Computed values

Q: What does r²SCAN+rVV10 give for Hf2TiCoV4Ge4 in Amm2 (remark: doubtful: the cell and its end members may not have kept one structure)?
A: The excess enthalpy over a mechanical mixture of I4mm HfTiV2Ge2 and I4mm HfCoV2Ge2 is 22.21 meV per atom.